decomposition of CH3CH2I* to CH3CHI* + H* over Rh(111) in the presence of coadsorbed cyclopentadienyl (Cp) at 1.9 nm⁻², surface cell area 1.57 nm² by harmonic transition-state theory on rev-vdW-DF2 (remark: this method missed its lab check on clean surfaces' barriers; only an estimate, as no saddle converged; may be too fast, as any rise to the separated fragments isn't counted; a reactant or product has no intact minimum; further bonds break past the saddle) → log10(kf/s⁻¹) at 200 °C 10.0, log10(kf/s⁻¹) at 300 °C 10.4, log10(kf/s⁻¹) at 400 °C 10.8
surface reaction HCOOH(ads) → COOH(ads) + H(ads) on Mo(110) precovered with 2.3 ethylcyclopentadienyl groups per nm², surface cell area 1.75 nm² by harmonic transition-state theory on rev-vdW-DF2 (remark: this method missed its lab check on clean surfaces' barriers; the barrier may be far too high, as the path may not begin at the reactant's lowest pose) → log10(kf/s⁻¹) at 200 °C 10.3, log10(kf/s⁻¹) at 300 °C 10.9, log10(kf/s⁻¹) at 400 °C 11.3, common logarithm of the rate constant of the back reaction in s⁻¹ per site, at 300 °C and unit coverages 6.8
the reaction Ir(EtCp)(cod)* → Ir(cyclo[CCH2CH2CHCHCH2CH2CH])(EtCp)* + H* on Ir(211), cod: 1,5-cyclooctadiene by harmonic transition-state theory on optB88-vdW//rev-vdW-DF2 (remark: the same calculation in rev-vdW-DF2 missed its lab check on barriers; an adsorbate's ring lies on the surface, and has nearly left its metal) → log10(kf/s⁻¹) at 200 °C 11.4, log10(kf/s⁻¹) at 300 °C 11.8, log10(kf/s⁻¹) at 400 °C 12.1, common logarithm of the rate constant of the back reaction in s⁻¹ per site, at 300 °C and unit coverages -2.5
dissociation of adsorbed cyclo[CH(SiH)CHCHCHCH] into adsorbed cyclo[CH(Si)CHCHCHCH] and adsorbed H on the Mo/Si-terminated tetragonal MoSi2(110) slab by harmonic transition-state theory on RPBE//rev-vdW-DF2 → log10(kf/s⁻¹) at 200 °C 9.3, log10(kf/s⁻¹) at 300 °C 10.2, log10(kf/s⁻¹) at 400 °C 10.8, common logarithm of the rate constant of the back reaction in s⁻¹ per site, at 300 °C and unit coverages 9.1
reaction Ni(acac)2* → Ni(acac)* + acac* on Al/Ni-terminated NiAl(110) precovered with 1.2 acac per nm², 1.64 nm² cell, acac: acetylacetonate by harmonic transition-state theory on rev-vdW-DF2 (remark: this method missed its lab check on clean surfaces' barriers; the barrier may be far too high, as the path may not begin at the reactant's lowest pose; the path may rise further; only an estimate, as no saddle converged; may be too fast, as any rise to the separated fragments isn't counted) → log10(kf/s⁻¹) at 200 °C 4.6, log10(kf/s⁻¹) at 300 °C 6.3, log10(kf/s⁻¹) at 400 °C 7.5, log10 of the reactive sticking coefficient at 300 °C, neglecting site blocking by the layer 0.0
reaction Cu(dmap)2* → Cu(CH3N(CH3)CH2CH(CH2)O)(dmap)* + H* on Al-terminated θ-CuAl2(001) precovered with 21.9 Cu per nm², 1.83 nm² cell, dmap: 1-dimethylamino-2-propoxide by harmonic transition-state theory on r²SCAN+rVV10//rev-vdW-DF2 (remark: the same calculation in rev-vdW-DF2 missed its lab check on clean surfaces' barriers; the surface itself rearranges; a bond is so stretched that an adsorbate may be little more than its pieces; the layer has a lower arrangement that the search missed; the layer is metastable; may be too fast, as any rise to the separated fragments isn't counted) → log10(kf/s⁻¹) at 200 °C -4.1, log10(kf/s⁻¹) at 300 °C -1.2, log10(kf/s⁻¹) at 400 °C 0.9
reaction Hf(N(CH3)2)3Cp(NH)* → Hf(HN(CH3)2)(N(CH3)2)2CpN* on Hf/N-terminated HfN(100) by harmonic transition-state theory on rev-vdW-DF2 (remark: this method missed its lab check on barriers) → log10(kf/s⁻¹) at 200 °C -14.4, log10(kf/s⁻¹) at 300 °C -9.4, log10(kf/s⁻¹) at 400 °C -5.9, lg(k_rev/s⁻¹) at 300 °C -2.1
reaction Ru(acac)2(CO)2* + O* → Ru(acac)(CO)2* + CH3C(O)2CHC(CH3)O* on Ru(0001) precovered with 7.5 O per nm², 1.59 nm² cell, acac: acetylacetonate by harmonic transition-state theory on optB88-vdW//rev-vdW-DF2 (remark: the same calculation in rev-vdW-DF2 missed its lab check on clean surfaces' barriers; the barrier may be too low, as DFT didn't follow the whole path; DFT didn't follow the whole path; may be too fast, as any rise to the separated fragments isn't counted) → log10(kf/s⁻¹) at 200 °C, per site at unit coverages -11.5, log10(kf/s⁻¹) at 300 °C, per site at unit coverages -7.3, log10(kf/s⁻¹) at 400 °C, per site at unit coverages -4.2